Computed values

Q: What does LDA give for the (1 0 0) surface plane of orthorhombic Hg2BeTe3 (Cmc21) (6.5-Å-thick slab) (remark: doubtful: it includes the strain energy of another functional's geometry)?
A: The surface energy σ is 0.3 J/m2.

Task: estimate the rVV10 result for the (001) surface of UMoC2 (Pnma) (16.5 Å film) (remark: doubtful: it includes the strain energy of another functional's geometry).
Answer: surface energy σ 3.2 J/m2

Q: What does HSE06 give for the (0 0 1) surface plane of orthorhombic Ga3Sr2 (Cmcm) (6.5-Å-thick slab) (remark: doubtful: it includes the strain energy of another functional's geometry)?
A: The surface energy σ is 0.8 J/m2.

Q: What does PET-OMat-S (machine-learned potential) give for the (0 1 0) surface plane of orthorhombic PtRhGe2 (Pmn21) (5.5-Å-thick slab)?
A: The surface energy σ is 1.6 J/m2.